compound	symmetry	case	functional	remark	result
FeScSe3	Ibam	-	r²SCAN+rVV10	-	volume 23.6 Å³/atom
K2Cd4MnO4(ClO4)(OH)8	P-1	-	DFT-r2SCAN	-	volume 12.8 Å³/atom
FeMn2LiTe4	I-42m	-	r²SCAN+rVV10	-	density 4.78 g/cm³; energy above competing phases 53 meV/atom; cohesive energy 3.42 eV/atom
Ti8N	Fm-3m	-	DFT-r2SCAN	-	volume 15.7 Å³/atom
Si2O3NH	P21	-	the RPA on the volume (on r²SCAN's orbitals)	-	volume by the RPA 12.09 Å³ per atom
Fe2GeO5	C2/c	-	DFT-r2SCAN	not an altermagnet	spin polarisation of a current along its best direction 0.00 %; largest altermagnetic splitting 0.00 eV; mean altermagnetic splitting 0.000 eV
HfNiCuO4	P-1	-	r²SCAN+U	-	formation energy -2.19 eV/atom
ordered Cd0.5Zn0.5GeAs2	I-42m	(211)-oriented surface	r²SCAN+rVV10	-	surface energy 0.71 J/m2